Crystal  Space group  Theory  Result
Ag3Zn2In2  P-1, no. 2  DFT (r2SCAN)  bulk resistivity times mean free path along the axis where the product is largest 14.3 ×10⁻¹⁶ Ω m²
Na2PdSe2  Immm, no. 71  r²SCAN shifted to the HSE06 gap  calculated absorption onset relative to the band gap 0.92 eV; direct absorption onset at α = 10 μm⁻¹ 2.05 eV; η_max of an ideal 0.5 μm thick solar cell (direct transitions only) 10.9 %